Calculated properties

Q: What does PBE+D3(BJ) give for In1 K1 Sn1 in F$\bar{4}$3m, no. 216?
A: The ΔH$_f$ is -0.09 eV per atom.

Task: estimate the TPSS result for rutile SnO2 in P42/mnm (remark: doubtful: it includes the strain energy of another functional's geometry).
Answer: ΔH$_f$ -1.72 eV per atom
Measurements on it find a formation enthalpy of -577.63 kJ/mol (tetragonal, 298 K).